Calculated properties

We ran r²SCAN on Sc6Ga2O in Fm-3m and found that its modulus of rigidity (Hill average) is 43.17 GPa, its Young's modulus E in the Hill approximation is 110.9 GPa, its single-crystal elastic constant C11 is 124.6 GPa, its single-crystal elastic constant C12 is 66.06 GPa, its single-crystal elastic constant C44 is 56.00 GPa and its VRH Poisson's ratio is 0.284.
When YSc₄InN₆ in P3m1, #156 is calculated with PET-OMAD-S (machine-learned potential), the modulus of rigidity (Hill average) is 129.2 GPa, the Young's modulus E in the Hill approximation is 316.2 GPa, the single-crystal elastic constant C11 is 379.5 GPa, the single-crystal elastic constant C12 is 102.7 GPa, the single-crystal elastic constant C13 is 93.74 GPa and the single-crystal elastic constant C33 is 377.6 GPa.
We ran PET-OMat-S (machine-learned potential) on MgTaN2 in R-3m and found that its modulus of rigidity (Hill average) is 137.0 GPa, its Young's modulus E in the Hill approximation is 337.6 GPa, its single-crystal elastic constant C11 is 434.4 GPa, its single-crystal elastic constant C12 is 139.3 GPa, its single-crystal elastic constant C13 is 88.14 GPa and its single-crystal elastic constant C33 is 396.6 GPa.
When Ba₂HfZrP₄ in P2/m, #10 is calculated with MACE-MPA-0 (machine-learned potential), the modulus of rigidity (Hill average) is 44.61 GPa, the Young's modulus E in the Hill approximation is 110.7 GPa, the VRH Poisson's ratio is 0.241, the polycrystalline longitudinal sound velocity is 4.840 km/s, the aggregate shear-wave velocity VS is 2.828 km/s and the Debye temperature from elastic wave velocities is 319.9 K.
We ran PET-OMat-S (machine-learned potential) on CsNaHgS₂ in I4̄m2, #119 and found that its modulus of rigidity (Hill average) is 9.83 GPa, its Young's modulus E in the Hill approximation is 25.31 GPa, its single-crystal elastic constant C11 is 48.17 GPa, its single-crystal elastic constant C12 is 9.64 GPa, its single-crystal elastic constant C13 is 9.75 GPa and its single-crystal elastic constant C33 is 28.99 GPa.
When Sc6CuP2 in P-62m is calculated with PET-OMat-S (machine-learned potential), the modulus of rigidity (Hill average) is 38.44 GPa, the Young's modulus E in the Hill approximation is 99.87 GPa, the single-crystal elastic constant C11 is 130.0 GPa, the single-crystal elastic constant C12 is 68.54 GPa, the single-crystal elastic constant C13 is 64.31 GPa and the single-crystal elastic constant C33 is 99.44 GPa.
We ran PET-MAD-S 1.6 (machine-learned potential) on Sn2Ge3Si3 in Cmm2 and found that its modulus of rigidity (Hill average) is 36.74 GPa, its Young's modulus E in the Hill approximation is 92.63 GPa, its VRH Poisson's ratio is 0.261, its estimated Vickers hardness (empirical correlation) is 5.548 GPa, its polycrystalline longitudinal sound velocity is 4.990 km/s and its aggregate shear-wave velocity VS is 2.840 km/s.
We ran PBEsol on MgHgSn2As4 in I-4 and found that its modulus of rigidity (Hill average) is 21.97 GPa, its Young's modulus E in the Hill approximation is 57.89 GPa, its single-crystal elastic constant C11 is 71.63 GPa, its single-crystal elastic constant C12 is 44.21 GPa, its single-crystal elastic constant C13 is 43.34 GPa and its single-crystal elastic constant C33 is 70.54 GPa.
We ran EAM (force field) on PdAuCu₂ in R3m, #160 and found that its modulus of rigidity (Hill average) is 33.36 GPa, its Young's modulus E in the Hill approximation is 93.22 GPa, its single-crystal elastic constant C11 is 207.7 GPa, its single-crystal elastic constant C12 is 126.8 GPa, its single-crystal elastic constant C13 is 115.8 GPa and its single-crystal elastic constant C33 is 229.5 GPa.
When CaZrO₃ in R3̄, #148 is calculated with rigid-ion Morse (force field), the modulus of rigidity (Hill average) is 60.95 GPa, the Young's modulus E in the Hill approximation is 160.0 GPa, the single-crystal elastic constant C11 is 252.3 GPa, the single-crystal elastic constant C12 is 126.3 GPa, the single-crystal elastic constant C13 is 96.38 GPa and the single-crystal elastic constant C33 is 172.7 GPa. Experimentally, CaZrO3 (Pnma) has a Young's modulus of 180 GPa (ceramic).
When YAuTe2 in R-3m is calculated with PET-OMat-S (machine-learned potential), the modulus of rigidity (Hill average) is 6.57 GPa, the Young's modulus E in the Hill approximation is 18.55 GPa, the single-crystal elastic constant C11 is 36.47 GPa, the single-crystal elastic constant C12 is 19.45 GPa, the single-crystal elastic constant C13 is 35.98 GPa and the single-crystal elastic constant C33 is 126.4 GPa.
When HfAgZn in P4/nmm, #129 is calculated with PET-MAD-S 1.6 (machine-learned potential), the modulus of rigidity (Hill average) is 32.42 GPa, the Young's modulus E in the Hill approximation is 87.20 GPa, the single-crystal elastic constant C11 is 129.2 GPa, the single-crystal elastic constant C12 is 63.17 GPa, the single-crystal elastic constant C13 is 87.73 GPa and the single-crystal elastic constant C33 is 107.2 GPa.
When YCuOTe in P4/nmm, #129 is calculated with PBEsol, the modulus of rigidity (Hill average) is 34.92 GPa, the Young's modulus E in the Hill approximation is 91.95 GPa, the single-crystal elastic constant C11 is 170.3 GPa, the single-crystal elastic constant C12 is 49.66 GPa and the single-crystal elastic constant C13 is 55.54 GPa.
When Ca₃CuAl₃Si₂ in P6̄2m, #189 is calculated with MACE-MPA-0 (machine-learned potential), the modulus of rigidity (Hill average) is 41.79 GPa, the Young's modulus E in the Hill approximation is 102.8 GPa, the single-crystal elastic constant C11 is 107.5 GPa, the single-crystal elastic constant C12 is 41.10 GPa, the single-crystal elastic constant C13 is 36.58 GPa and the single-crystal elastic constant C33 is 127.2 GPa.
When InGa₄As₅ in R3m, #160 is calculated with PET-OMat-S (machine-learned potential), the modulus of rigidity (Hill average) is 33.32 GPa, the Young's modulus E in the Hill approximation is 83.36 GPa, the single-crystal elastic constant C11 is 104.3 GPa, the single-crystal elastic constant C12 is 33.26 GPa, the single-crystal elastic constant C13 is 27.68 GPa and the single-crystal elastic constant C33 is 116.4 GPa.
We ran PET-OMat-S (machine-learned potential) on MnAlSn in I4mm, #107 and found that its modulus of rigidity (Hill average) is 66.55 GPa, its Young's modulus E in the Hill approximation is 172.9 GPa, its single-crystal elastic constant C11 is 211.2 GPa, its single-crystal elastic constant C12 is 123.9 GPa, its single-crystal elastic constant C13 is 114.2 GPa and its single-crystal elastic constant C33 is 172.4 GPa.